Calculated properties

[PET-MAD-S 1.6 (machine-learned potential)] Ba2Sn2N3F3 (space group Cm) (remark: without LO-TO splitting): highest phonon wavenumber at q = 0 (without LO–TO splitting) = 715 cm-1
[GGA-PBE] SrMn2O4 (space group C2/c): aggregate shear-wave velocity V_S = 2.892 km/s, θ_D from elastic constants = 413.7 K
[PBE+D3(BJ)] TiSeTe (space group P3m1): volume per atom = 23.0 Å³/atom
[GGA-PBE] ScMnPt (space group Amm2): maximum spin magnetic moment on a single atom = 3.520 μ_B